Calculated properties

crystal	system	theory	remark	result
adsorbed CH3CH2OH → adsorbed CH2CH2OH + adsorbed H on Ru(0001) bearing 3.1 Me-amd ligands per nm²	1.59 nm² cell, Me-amd: N,N'-dimethylacetamidinate	harmonic transition-state theory on RPBE//rev-vdW-DF2	-	common logarithm of the rate constant of the back reaction in s⁻¹ per site, at 300 °C and unit coverages 8.4; log10 of the reactive sticking probability at 300 °C, assuming no blocking by the layer -26.6
the reaction Rh(EtCp)(cod)* → Rh(cyclo[CH2CH2CHCHCH2CHCHCH])(EtCp)* + H* on Rh(111)	cod: 1,5-cyclooctadiene	harmonic transition-state theory on optB88-vdW//rev-vdW-DF2	the same calculation in rev-vdW-DF2 missed its lab check on barriers; an adsorbate's ring lies on the surface, and has nearly left its metal	common logarithm of the rate constant of the back reaction in s⁻¹ per site, at 300 °C and unit coverages -6.4
surface reaction SiH2Cl2* → SiHCl2* + H* on silicon-terminated TaSi2(10-12) precovered with 3.9 N(CH3)2/nm²	lateral cell area: 1.53 nm²	harmonic transition-state theory on RPBE//rev-vdW-DF2	the layer rearranges into a higher form than its reference, and a lower one may exist; the surface itself rearranges; getting through the layer probably has a higher barrier	common logarithm of the rate constant of the back reaction in s⁻¹ per site, at 300 °C and unit coverages 12.8
reaction Ni(cyclo[CCHCHCHCH])(NO)* → Ni(NO)* + cyclo[CCHCHCHCH]* on Ni/Si-terminated NiSi(010) (axes b < a < c)	-	harmonic transition-state theory on RPBE//rev-vdW-DF2	-	common logarithm of the rate constant of the back reaction in s⁻¹ per site, at 300 °C and unit coverages 10.2
reaction MoCp2Cl2* + Zn* → MoCp2Cl* + ZnCl* on Mo(110)	-	harmonic transition-state theory on r²SCAN+rVV10//rev-vdW-DF2	the same calculation in rev-vdW-DF2 missed its lab check on barriers; an adsorbate's ring lies on the surface, and has nearly left its metal; the barrier may be far too high, as the path may not begin at the reactant's lowest pose; DFT didn't follow the whole path	common logarithm of the rate constant of the back reaction in s⁻¹ per site, at 300 °C and unit coverages -28.0
SiH4* + I* → SiH3* + HI* on Si-terminated NbSi2(10-12) with an I precoverage of 5.2 per nm²	lateral cell area: 1.53 nm²	harmonic transition-state theory on RPBE//rev-vdW-DF2	the layer rearranges into a higher form than its reference, and a lower one may exist; an adsorbed state may be short-lived; the barrier may be too high, as the path starts above the reactants' lowest state	common logarithm of the rate constant of the back reaction in s⁻¹ per site, at 300 °C and unit coverages -4.1
elementary step Al(CH3)2Cl2* + RuCl3* → Ru(CH3)Cl3* + Al(CH3)Cl2* on Al/Ru-terminated RuAl(110)	-	harmonic transition-state theory on RPBE//rev-vdW-DF2	close to its periodic image, so may depend on the cell's size; only an estimate, as no saddle converged	common logarithm of the rate constant of the back reaction in s⁻¹ per site, at 300 °C and unit coverages 1.0
Si2H6* + Cl* → SiH3SiH2* + HCl* on Si-terminated Mo3Si(110) with a Cl precoverage of 8.9 per nm²	lateral cell area: 1.35 nm²	harmonic transition-state theory on r²SCAN+rVV10//rev-vdW-DF2	the same calculation in rev-vdW-DF2 missed its lab check on clean surfaces' barriers; the layer rearranges into a higher form than its reference, and a lower one may exist; the barrier may be too high, as the path starts above the reactants' lowest state; the surface itself rearranges	common logarithm of the rate constant of the back reaction in s⁻¹ per site, at 300 °C and unit coverages -0.4
the reaction SiH3Cl* → SiH3* + Cl* on Ru/Si-terminated CsCl-type RuSi(110) precovered with 7.2 Cl per nm²	0.97 nm² cell	harmonic transition-state theory on rev-vdW-DF2	this method missed its lab check on clean surfaces' barriers; the saddle has no imaginary mode on a rigid slab; the surface itself rearranges; the layer rearranges into a higher form than its reference, and a lower one may exist	common logarithm of the rate constant of the back reaction in s⁻¹ per site, at 300 °C and unit coverages 8.3; log10 of the reactive sticking probability at 300 °C, assuming no blocking by the layer -5.2
SiI2OH* → SiIOH* + I* on the Si-terminated (10-11) surface of hexagonal MoSi2	-	harmonic transition-state theory on rev-vdW-DF2	this method missed its lab check on barriers; the surface itself rearranges; the barrier may be too low, as DFT didn't follow the whole path	common logarithm of the rate constant of the back reaction in s⁻¹ per site, at 300 °C and unit coverages 6.3
HI(ads) + O(ads) → OH(ads) + I(ads) on Al-terminated NiAl(100)	-	harmonic transition-state theory on RPBE//rev-vdW-DF2	probably too high; no saddle, as the path falls straight to the products	common logarithm of the rate constant of the back reaction in s⁻¹ per site, at 300 °C and unit coverages -1.2
reaction Ir(MeCp)(cod)* + O* → Ir(cyclo[CCH2CH2CHCHCH2CH2CH])(MeCp)* + OH* on Ir(111)	cod: 1,5-cyclooctadiene	harmonic transition-state theory on optB88-vdW//rev-vdW-DF2	the same calculation in rev-vdW-DF2 missed its lab check on barriers; an adsorbate's ring lies on the surface, and has nearly left its metal; a lower path, on which other bonds change too, may exist	common logarithm of the rate constant of the back reaction in s⁻¹ per site, at 300 °C and unit coverages -13.2